First-principles data

| Formula | System | Functional | Remark | Shortest Sn-Sn distance in the cluster [Å] | Shortest bond length to surface Ti [Å] | Cluster-projected net spin moment, Hirshfeld scheme [μB] | Metal–support adhesion energy of the whole cluster, with the free cluster held in its adsorbed shape (positive if bound) [eV] |
|---|---|---|---|---|---|---|---|
| Ti(0001)-supported Sn6 cluster | lowest-energy structure lying parallel to the surface | PBEsol | the program warned about an electronic state; the slab's magnetism may be an artefact | 2.90 | 2.66 | 0.0 | 17.02 |